compound & symmetry & system & theory & remark & result \\
\hline
Ru2PtAg & R3m & (11-20) surface, 8.1 Å film & hybrid DFT (HSE06) & - & electronic density of states near the Fermi level (within about 0.2 eV) 0.657 states/eV per atom \\
(110)-oriented Co3Ti2Y surface & P4/mmm, #123 & film thickness 8.4 Å & vdW-DF-C09 & - & electronic density of states near the Fermi level (within about 0.2 eV) 0.936 states/eV per atom \\
(110)-oriented AlMg4Ca5 surface & P4/mmm, #123 & film thickness 8.2 Å & DFT (PBEsol) & - & electronic density of states near the Fermi level (within about 0.2 eV) 0.913 states/eV per atom \\
(100)-oriented SnHfSe2Te2 surface & C2/m, #12 & film thickness 18.6 Å & DFT (PBEsol) & - & electronic density of states near the Fermi level (within about 0.2 eV) 0.406 states/eV per atom \\
(110)-oriented Au8Ge surface & I4/mmm, #139 & film thickness 12.3 Å & r2SCAN+SOC & - & electronic density of states near the Fermi level (within about 0.2 eV) 0.296 states/eV per atom \\
SnMg4Sb & P4/mmm, #123 & - & BEEF-vdW & - & electronic density of states near the Fermi level (within about 0.2 eV) 0.442 states/eV per atom \\
BaGa2Ge2 & P-3m1 & (11-20) surface, 10.8 Å film & TM & - & electronic density of states near the Fermi level (within about 0.2 eV) 0.112 states/eV per atom \\
(001)-oriented Ga6Ni5 surface & Immm, #71 & film thickness 5.9 Å & vdW-DF-C09 & - & electronic density of states near the Fermi level (within about 0.2 eV) 0.579 states/eV per atom \\
(100)-oriented GaRhRuTa surface & I-4m2, #119 & film thickness 6.2 Å & AM05 & - & electronic density of states near the Fermi level (within about 0.2 eV) 0.902 states/eV per atom \\
Mg3CuAl3Ge2 & P-62m & (10-10) surface, 11.6 Å film & DFT (r2SCAN) & - & electronic density of states near the Fermi level (within about 0.2 eV) 0.242 states/eV per atom \\
(100)-oriented GaNiV4 surface & Cmmm, #65 & film thickness 9.8 Å & DFT (r2SCAN) & - & electronic density of states near the Fermi level (within about 0.2 eV) 0.979 states/eV per atom \\
GaCuMn & - & (11-20) surface slab, about 8 Å thick, with silver in place of the outermost copper & DFT (r2SCAN) & - & electronic density of states near the Fermi level (within about 0.2 eV) 0.508 states/eV per atom; spin polarization near EF -44.99 %; largest atomic spin magnetic moment 3.901 Bohr magnetons \\
(100)-oriented AlAu2 surface & Pnma, #62 & film thickness 6.8 Å & DFT (PBEsol) & - & electronic density of states near the Fermi level (within about 0.2 eV) 0.398 states/eV per atom \\
Zr3Mn2Zn & P4/mmm & (110) surface, 4.5 Å film & r2SCAN+SOC & - & electronic density of states near the Fermi level (within about 0.2 eV) 0.797 states/eV per atom; largest atomic spin magnetic moment 2.936 Bohr magnetons; largest orbital moment magnitude on any atom 0.018 Bohr magnetons \\
(100)-oriented AlCu3Ti2 surface & Cmmm, #65 & film thickness 6.2 Å & DFT (r2SCAN) & - & electronic density of states near the Fermi level (within about 0.2 eV) 0.659 states/eV per atom; spin polarization near EF 23.11 %; largest atomic spin magnetic moment 0.828 Bohr magnetons \\
(110)-oriented Hf4CN3 surface & P4/mmm, #123 & film thickness 4.5 Å & DFT (PBEsol) & doubtful & electronic density of states near the Fermi level (within about 0.2 eV) 0.488 states/eV per atom \\
Cu4Au2Pt3 & C2/m, #12 & - & hybrid DFT (HSE06) & - & electronic density of states near the Fermi level (within about 0.2 eV) 0.252 states/eV per atom \\
Cu4PdPt5 & P4/mmm, #123 & - & DFT (r2SCAN) & doubtful & electronic density of states near the Fermi level (within about 0.2 eV) 1.007 states/eV per atom \\
(11-20)-oriented SnAgSc surface & P-6m2, #187 & film thickness 9.3 Å & DFT (r2SCAN) & - & electronic density of states near the Fermi level (within about 0.2 eV) 0.753 states/eV per atom \\
CaMg2Cu4 & - & (100) film, about 13 Å thick (on the ordered crystal's own axes), with Li for the outermost Cu & DFT (r2SCAN) & - & electronic density of states near the Fermi level (within about 0.2 eV) 0.443 states/eV per atom \\
(110)-oriented AgPd2V surface & P4/mmm, #123 & film thickness 3.9 Å & PBEsol+SOC & - & electronic density of states near the Fermi level (within about 0.2 eV) 0.967 states/eV per atom; largest atomic spin magnetic moment 1.665 Bohr magnetons; largest orbital moment magnitude on any atom 0.014 Bohr magnetons \\
(100)-oriented Ir2PuSi2 surface & P4/nmm, #129 & film thickness 8.2 Å & DFT (r2SCAN) & not the ground state & electronic density of states near the Fermi level (within about 0.2 eV) 0.792 states/eV per atom; spin polarization near EF 45.27 %; largest atomic spin magnetic moment 5.020 Bohr magnetons \\
(100)-oriented CoY3 surface & Pnma, #62 & film thickness 10.3 Å & MS1 & - & electronic density of states near the Fermi level (within about 0.2 eV) 0.998 states/eV per atom \\
(001)-oriented WV3 surface & Cmcm, #63 & film thickness 6.4 Å & DFT (PBEsol) & - & electronic density of states near the Fermi level (within about 0.2 eV) 1.493 states/eV per atom \\